First-principles data

We ran PBEsol on BiAs7Se12 in Pm (remark: doubtful: the cell and its end members may not have kept one structure) and found that its alloy formation enthalpy from the Pnma parent compounds Bi$_{2}$Se$_{3}$ and As$_{2}$Se$_{3}$ is 9.901 meV atom⁻¹.
When Bi$_{3}$As$_{5}$Se$_{12}$ in Pm is calculated with HSE06 (remark: doubtful: the cell and its end members may not have kept one structure), the alloy formation enthalpy from the Pnma parent compounds Bi$_{2}$Se$_{3}$ and As$_{2}$Se$_{3}$ is 25.73 meV atom⁻¹.